Computed values

compound, system, functional, remark, result
aqueous cleavage of the Si-N bond of Si(NH2)2F-NHSiH3 (a cluster model of silicon nitride) by NH2OH (by its O), "3 further explicit waters, etchant at 1 mol/L, associative path", LC-ωPBE-D3(BJ)/SMD//B3LYP-D4, "this method missed its lab check; probably overstates the barrier, as another protonated group would leave first; ωB97M-V's Si-N barriers are far below those from measured etch rates", "Gibbs free energy barrier at 25 °C (largest rise from the reactants or any preceding minimum) 57.7 kJ/mol; log10 k (Eyring, per bond, k in s⁻¹, 25 °C, 1 M etchant) 2.7"
2H-WSe2, interstitial Mn, DFT-HSE06, a lower state may be missing; less sure for a partly filled d or f shell; this method missed its lab check, trap level E_t − E_v (+2/+1) 1.01 eV; trap depth E_c − E_t (+2/+1) 0.50 eV